AgCd3Hf3F20 [P63/m] was studied in DFT-r2SCAN, where its electrons per atom (filled shells, Ag 4d) equals 9.3, its band centre from the valence band top (filled shells, Ag 4d) equals -1.67 eV, its electrons per atom (filled shells, Cd 4d) equals 10, its band centre from the valence band top (filled shells, Cd 4d) equals -5.21 eV, its electrons per atom (filled shells, Hf 5d) equals 1.4 and its band centre from the valence band top (filled shells, Hf 5d) equals -3.88 eV.